{"compound": "wurtzite ZnO", "space_group": "P63mc", "system": "P on O's site, charge 0, spin 1/2, about C1 symmetry, nucleus: Zn with 3 O at 1.95 to 1.98 Å and 1 P at 2.29 Å, 2.29 Å from the atom with the most spin", "method": "DD-PBE0 on HSE06 geometries", "remark": "the isotropic part lacks core polarization", "isotropic hyperfine coupling constant of ⁶⁷Zn [MHz]": 9.00, "Zn-67 anisotropic HFCC A_dip (A∥ = A_iso + 2A_dip) [MHz]": 5.55}